Simulation summary

Mg2CdHf3N6 (P31m, no. 157) was studied in SevenNet-l3i5 (machine-learned potential), where its bulk modulus B equals 165 GPa.